Calculated properties

Calculations on Al on Ga's site next to O on N's site in wurtzite GaN in P63mc (charge +1) with r2SCAN (remark: such values missed their lab check) yield an initial-state shift in N 1s core-electron binding energy (ΔCEBE) from its perfect-crystal value, for a single atom 2.3 Å from the defect center of 0.22 eV, an initial-state N 1s core-level binding-energy shift relative to the perfect crystal, averaged over 2 atoms 2.4 Å from the defect center of 0.21 eV, an initial-state shift in N 1s core-electron binding energy (ΔCEBE) from its perfect-crystal value, for a single atom 3.0 Å from the defect center of 0.47 eV, an initial-state shift in N 1s core-electron binding energy (ΔCEBE) from its perfect-crystal value, for a single atom 3.3 Å from the defect center of 0.49 eV, an initial-state N 1s core-level binding-energy shift relative to the perfect crystal, averaged over 2 atoms 3.8 Å from the defect center of 0.52 eV and an initial-state N 1s core-level binding-energy shift relative to the perfect crystal, averaged over 2 atoms 4.1 Å from the defect center of 0.51 eV.
With r2SCAN, we obtain for a silicon–nitrogen divacancy (VSi–VN) in beta-N4Si3 (net charge -3, on the nitrogen lattice site with 3 N–Si bonds of 1.73 Å) (remark: such values missed their lab check) an initial-state shift in N 1s core-electron binding energy (ΔCEBE) from its perfect-crystal value, for a single atom 3.6 Å from the defect center of -1.24 eV.
With r2SCAN, we obtain for a N–B defect pair (NO–BSi) in N2OSi2 in Cmc21 (q = +2) (remark: such values missed their lab check; the ground state's spin is unsure) a nitrogen 1s initial-state core-level shift (CLS) in binding energy with respect to the pristine crystal, for the one atom with the lower value among 2 inequivalent types 3.5 Å from the center of the defect of 1.93 eV, an initial-state N 1s core-level binding energy shift relative to the pristine crystal for an atom 3.5 Å from the defect center (higher value of 2 inequivalent site types at that distance) of 2.01 eV and an initial-state shift in N 1s core-electron binding energy (ΔCEBE) from its perfect-crystal value, for a single atom 3.8 Å from the defect center of 2.11 eV.
Calculations on a vacancy of N next to interstitial H in wurtzite AlN in P63mc (charge -2) with r2SCAN (remark: such values missed their lab check) yield an initial-state shift in N 1s core-electron binding energy (ΔCEBE) from its perfect-crystal value, for a single atom 2.5 Å from the defect center of -1.20 eV, a mean N 1s BE shift vs. defect-free bulk in the initial-state approximation (2 atoms 2.6 Å from the defect centre, lower-valued of 2 groups at this distance) of -1.40 eV, an initial-state N 1s core-level binding energy shift relative to the pristine crystal for an atom 2.6 Å from the defect center (higher value of 2 inequivalent site types at that distance) of -1.35 eV, a nitrogen 1s initial-state core-level shift (CLS) in binding energy with respect to the pristine crystal, for the one atom with the lower value among 2 inequivalent types 3.4 Å from the center of the defect of -1.25 eV, an initial-state N 1s core-level binding energy shift relative to the pristine crystal for an atom 3.4 Å from the defect center (higher value of 2 inequivalent site types at that distance) of -0.86 eV and an initial-state shift in N 1s core-electron binding energy (ΔCEBE) from its perfect-crystal value, for a single atom 3.6 Å from the defect center of -1.22 eV.
Calculations on C on B's site next to a vacancy of B in BN in F-43m (charge -2) with r2SCAN (remark: such values missed their lab check) yield an initial-state shift in N 1s core-electron binding energy (ΔCEBE) from its perfect-crystal value, for a single atom 0.9 Å from the defect center of -2.27 eV, an initial-state N 1s core-level binding-energy shift relative to the perfect crystal, averaged over 2 atoms 2.0 Å from the defect center of -0.03 eV, an initial-state N 1s core-level binding-energy shift relative to the perfect crystal, averaged over 2 atoms 2.1 Å from the defect center of -3.87 eV, an initial-state shift in N 1s core-electron binding energy (ΔCEBE) from its perfect-crystal value, for a single atom 2.7 Å from the defect center of -0.04 eV and an initial-state shift in N 1s core-electron binding energy (ΔCEBE) from its perfect-crystal value, for a single atom 2.8 Å from the defect center of -3.92 eV.